Computed values

* B(ads) on Ir(100): rev-vdW-DF2 (remark: this method missed its lab check) formation energy relative to BH3(g) and H2(g) -2.45 eV
* N_O near the a-SiO2/a-InGaZnO4 interface, interface 1, depth 3.0 Å into a-InGaZnO4, CN(Ga) = 1, CN(In) = 1, CN(Zn) = 2: HSE06 hybrid DFT (remark: one site in one model; one charge is only metastable; the glass itself may hold the carrier; includes a wider rearrangement of the stack; not converged with the cell's size; an unsure charge correction; this method missed its lab check; includes rebonding) vertical charge transition level above the VBM of amorphous InGaZnO4 (charge +4 → +5) 0.24 eV, ionic relaxation energy in charge state +5 after a vertical transition from charge state +4 2.99 eV, mass-weighted structural difference between the equilibrium geometries in charge states +5 and +4 19.5 amu^½ Å
* 4H-SiC (space group P63mc), P on C's site next to a vacancy of C, on the hexagonal site of C and the quasi-cubic site of C, net spin 0 μB at charge +1 and 1 μB at charge 0: HSE06 hybrid DFT (remark: one charge is never the lowest (negative U); such energies were too low in their lab check) vertical emission energy for radiative capture of an electron by the defect in charge state +1 0.34 eV, vertical photoionization energy for electron emission from charge state 0 1.50 eV, vertical emission energy for radiative capture of a hole by the defect in charge state 0 1.64 eV, vertical valence-band-to-defect transition energy, initial charge +1 2.80 eV
* Nb (space group Im-3m), substitutional S on the Nb site at the 1/2⟨111⟩ edge dislocation, 1/2⟨111⟩(110) slip system, dislocation line along ⟨112⟩, one defect every 8.0 Å along the dislocation: RPBE on PBEsol geometries (remark: the same calculation in r2SCAN missed its lab check in other metals) E_b to the dislocation, positive if attractive 1.25 eV
* N adatom on the Rh(111) surface with an initial PF3 areal density of 3.0 nm⁻², lateral cell area: 1.01 nm²: rev-vdW-DF2 shortest N–Rh bond length between adsorbate and surface 1.89 Å
* AlN, N-Y pair (N_i–Y_Al), net charge -1 e: r2SCAN meta-GGA Bader charge on a single N atom at 1.1 Å from the defect centre -1.50 e, Bader charge on a single N atom at 1.5 Å from the defect centre -1.50 e, Bader charge on a single Al atom at 2.4 Å from the defect centre 2.42 e, Bader charge on a single Al atom at 2.5 Å from the defect centre 2.39 e, q_Bader(N) averaged over 2 atoms 2.5 Å from the defect center -2.29 e, Bader charge on a single Al atom at 3.0 Å from the defect centre 2.39 e
* amorphous gallium zinc oxide with an atomic Ga:Zn ratio of 5:1, Ga atom (neighbours O at 1.83, 1.83, 1.84 and 1.85 Å; nearest metal Ga at 2.79 Å; 3.03 Å from the defect) at interstitial H (charge +1; as a hydroxyl; nearest metals Ga at 2.4 Å, Ga at 2.5 Å, Ga at 2.9 Å, Ga at 3.0 Å and Ga at 3.0 Å): r2SCAN meta-GGA (remark: such values missed their lab check; a learned potential made the glass) C_Q(⁷¹Ga) -15.2 MHz, quadrupolar asymmetry parameter η_Q 0.82
* beta-N4Si3, Si-site Cd, charge 0, spin 1, about Cs symmetry, nucleus: N with 2 Si at 1.71 Å and 1 Cd at 2.13 Å, 3.22 Å from the atom with the most spin: PBEsol on HSE06 geometries isotropic part of the nitrogen-14 hyperfine tensor 4.87 MHz, ¹⁴N anisotropic hyperfine constant b (A∥ = a + 2b) 9.65 MHz, ¹⁴N quadrupole coupling constant e²qQ/h 2.06 MHz, ∫(ρ↑ − ρ↓) dV over the atom's Voronoi cell 0.399 electrons
* GaN, Ga-site Cr, neutral charge state, spin moment 3 μ_B, defect density 1×10²⁰ cm⁻³: HSE06 (partly with r²SCAN force constants) + T-matrix and Boltzmann transport (remark: the same calculation in r2SCAN missed its lab check; leaves out scattering by the defect's spin or reorientation; from a small supercell, whose images affect the defect strongly; the force constants are rough) average phonon-defect scattering rate at 1 THz due to the mass difference only 0.0028 ns⁻¹, average phonon-defect scattering rate at 1.5 THz due to the mass difference only 0.014 ns⁻¹, average phonon-defect scattering rate at 2 THz due to the mass difference only 0.046 ns⁻¹, average phonon-defect scattering rate at 3 THz due to the mass difference only 0.26 ns⁻¹, average phonon-defect scattering rate at 4 THz due to the mass difference only 1.2 ns⁻¹, average phonon-defect scattering rate at 6 THz due to the mass difference only 9.6 ns⁻¹
* Si, C-Al pair (C_i–Al_Si), N↑ − N↓ equivalent to 1 μB at q = 0 and 0 μB at q = -1, higher-lying local minimum at q = 0: HISS generalised configuration coordinate offset ΔQ between the 0 and -1 charge states 0.97 amu^½ Å, largest single-atom relaxation between charge states 0 and -1 0.10 Å
* the reaction Co(CO)3(NO)* → Co(CO)2(NO)* + CO* on Si-terminated CoSi2(111) precovered with 5.4 Co per nm², 1.12 nm² cell: r²SCAN+rVV10//rev-vdW-DF2 (remark: the same calculation in rev-vdW-DF2 missed its lab check on clean surfaces' barriers; may include the slab's own magnetism; no saddle was found on the path; the top lies below the separated reactants or products) maximum energy along the proposed reaction path, relative to the gas-phase reactant -2.98 eV
* amorphous InGaZnO4 with 6.9 OH per nm², reaction O-SnBr3* + H2O → O-SnBr2(OH)* + HBr (co-reactant's ligand exchange; following O-H* + SnBr4 → O-SnBr3* + HBr; the grafted Sn is bonded to three O of the surface), 1.16 nm² cell: HSE06-D3(BJ)//r²SCAN+rVV10 (remark: not checked against measurements; one patch of a glass that a learned potential made) E_ads before reaction (negative = bound) -1.14 eV, E_rxn at the most stable site found (separated products vs. separated reactants) 0.45 eV
* CH3O(ads) on Br-precovered Mo(321) with an Br areal density of 6.3 × 10^14 cm⁻², lateral cell area: 1.11 nm²: rev-vdW-DF2 shortest O–Mo bond length between adsorbate and surface 2.05 Å, internal C-H bond length of the adsorbate 1.10 Å, internal C-O bond length of the adsorbate 1.43 Å
* monoclinic HfO2(-111) surface, hydroxylated to 2.3 terminal OH nm⁻² and 2.3 bridging OH nm⁻², with 2.3 H2O nm⁻², reaction O-H* + InMe3 → O-InMe2* + CH4 (first ligand exchange), lateral cell area of 1.31 nm²: HSE06-D3(BJ)//r²SCAN+rVV10 (remark: not checked against measurements; other bonds change too) E_ads before reaction (negative = bound) -1.14 eV
* monoclinic Ga2O3, Ga-site Au, charge -1, spin 1/2, on the Ga site with 6 O at a mean 2.00 Å, about C1 symmetry, nucleus: Ga with 4 O at 1.80 to 1.86 Å, 3.37 Å from the atom with the most spin: PBEsol on HSE06 geometries nuclear quadrupole coupling constant (NQCC) of gallium-69 20.3 MHz, ∫(ρ↑ − ρ↓) dV over the atom's Voronoi cell 0.005 electrons
* Pt(CH2CHCH2)* → Pt(CH2CCH2)* + H* on Pt(111): harmonic transition-state theory on optB88-vdW//rev-vdW-DF2 (remark: the same calculation in rev-vdW-DF2 missed its lab check on barriers) log10 of the forward rate constant in s⁻¹ at 200 °C 1.5, log10 of the forward rate constant in s⁻¹ at 300 °C 3.5, log10 of the forward rate constant in s⁻¹ at 400 °C 4.9, log10 of the reverse rate constant in s⁻¹ at 300 °C, per site at unit coverages 5.6